Calculated properties

With rev-vdW-DF2, we obtain for the reaction CCHCC* → CHC* + C2* on Al/Ir-terminated IrAl(110) (remark: this method missed its lab check) an E$_a$ from the adsorbed reactant of 1.13 eV.

Calculations on B on Si's site next to Ge on Si's site in alpha-quartz SiO2 (P3221) (charge 0, spin 1/2, about C1 symmetry, nucleus: Si with 4 O at 1.61 to 1.62 Å, 3.33 Å from the atom with the most spin) with DD-PBE0 on HSE06 geometries (remark: the isotropic part lacks core polarization) yield a Fermi-contact hyperfine coupling a for silicon-29 of 0.07 MHz and a ²⁹Si dipolar hyperfine coupling T (A∥ = a$_{iso}$ + 2T) of -0.39 MHz.

Calculations on an O atom (bonded to 2 In and 1 Ga; 2.77 Å from the defect) at an O vacancy holding one H (charge +1; as H on metal; the missing O was bonded to 1 In and 2 Ga; nearest metals Ga at 1.8 Å, Ga at 1.8 Å, In at 2.2 Å, Zn at 3.4 Å and In at 3.4 Å) in underdense amorphous InGaZnO$_4$ of density 5.53 g/cm³ with r²SCAN (remark: not checked against measurements; a learned potential made the glass; without the cell's charged background, about 0.2 eV higher per unit of positive charge; with the core hole its sign may differ) yield an initial-state O 1s core-level binding energy shift relative to the O average in the defect-free film of -0.02 eV and a ΔE$_B$(O 1s, initial state) with respect to the same site in the defect-free cell of 0.22 eV.

Calculations on the $\mathrm{Cu_{Hf}}$ defect in monoclinic hafnium dioxide (overall spin moment 1 μB when the defect charge is 0, 2 μB when it is -1, metastable arrangement when it is -1) with HSE06 (remark: the same atoms are lower as another defect; the host also self-traps holes; such barriers missed their lab check, and real ones can be far lower) yield a classical barrier to hole trapping by the defect in charge state -1, from configuration-coordinate curves of 0.01 eV and a non-radiative hole-capture barrier by Marcus theory, starting from charge state -1 of 0.00 eV.

With r²SCAN, we obtain for an O atom (bonded to 2 In and 2 Zn; 2.65 Å from the defect) at interstitial H (charge -1; as H on metal; nearest metals Zn at 1.7 Å, Zn at 1.7 Å, Ga at 2.5 Å, Zn at 3.0 Å and Ga at 3.2 Å) in non-crystalline In–Ga–Zn oxide with [In]:[Ga]:[Zn] = 1:1:2 (remark: not checked against measurements; a learned potential made the glass; usually not the lowest form at this charge; without the cell's charged background, about 0.2 eV higher per unit of positive charge; with the core hole its sign may differ) an initial-state O 1s core-level binding energy shift relative to the O average in the defect-free film of -0.18 eV and a ΔE$_B$(O 1s, initial state) with respect to the same site in the defect-free cell of -0.16 eV.

With harmonic transition-state theory on rev-vdW-DF2, we obtain for the reaction MoO2(C2H4)Br* → MoO2Br* + C2H4* on Mo(110) (remark: this method missed its lab check on barriers) a log10 of the forward rate constant in s⁻¹ at 200 °C of 8.1, a log10 of the forward rate constant in s⁻¹ at 300 °C of 9.1, a log10 of the forward rate constant in s⁻¹ at 400 °C of 9.7 and a log₁₀(k_−1/s⁻¹), reverse step, per site with θ = 1 for each reacting adsorbate, T = 300 °C of 7.1.

Calculations on TiO$_2$ (rutile) (film with 0% biaxial strain in the (111) plane, P42/mnm symmetry, ideal rutile frame with a ≤ b, single-domain state at constant strain and 0 K) with LDA (remark: the same calculation in r2SCAN+rVV10 missed its lab check; undoped rutile TiO2 comes out much too soft) yield an effective out-of-plane k value over ±1 MV/cm of 220, a field-induced polarization perpendicular to the film at 1 MV/cm of 19.42 μC/cm2 and an out-of-plane energy storage density at 1 MV/cm of 8.72 J/cm³.

Calculations on bis(cyclopentadienyl)ruthenium adsorbed on a full inhibitor layer of butanethiol (bound by BuSH → C4H9S* + ½ H2; 5.7 per nm²) on bare Ru(0001) (1.57 nm² cell, gas at 10 Pa) with transition-state theory on optB88-vdW//r2SCAN+rVV10 (remark: not checked against measurements; with estimated vibrations) yield a log10 θ$_{eq}$ of the intact molecule at 250 °C, neglecting reactions of -5.9.

Calculations on the $\mathrm{Nb_{i}}$ defect in silicon (charge +2, spin 3/2, about Td symmetry, nucleus: Si with 4 Si at 2.35 to 2.36 Å, 5.96 Å from the atom with the most spin, mean of 12 alike) with PBEsol on HSE06 geometries (remark: sensitive to the k-mesh; the isotropic part lacks core polarization) yield a Fermi-contact hyperfine coupling a for silicon-29 of -2.13 MHz and a ²⁹Si dipolar hyperfine coupling T (A∥ = a$_{iso}$ + 2T) of -0.42 MHz.

Calculations on N_O in a-In$_2$O$_3$ (at an O site with original In–O bond lengths of 2.06, 2.13, 2.21 and 2.44 Å) with DD-PBE0 (remark: a learned potential made the glass; not checked against measurements, and a related check on crystals missed; a single hole may be bound too weakly; one site in one model) yield a donor ionization energy (0/+1) of 0.31 eV, a charge-state transition level (−1/0) under the CBM of 0.93 eV, a charge-state transition level (0/+1) referenced to the VBM of 2.19 eV and an acceptor ionization energy (−1/0) of 1.57 eV.

With r²SCAN, we obtain for $\mathrm{Mg_{B}}$–$\mathrm{H_{i}}$ in h-boron nitride (P6$_3$/mmc, hexagonal) (at the experimental lattice constant, q = 0, point group Cs) a H–N bond length at the defect of 1.022 Å, a H···A distance (A = nearest acceptor faced by the defect H, here N) of 2.179 Å and a net integrated spin magnetization of 0 μ_B.

With r2SCAN on r2SCAN+rVV10 geometries, we obtain for an O atom (bonded to Cr; one of 2 alike) of gaseous dichlorodioxochromium (CrO2Cl2) (isolated gas-phase molecule) a Q$_{Bader}$ of O (ground state) of -0.58 e and a Q$_{Bader}$ of O (final state, incl. core-hole charge) of -0.39 e.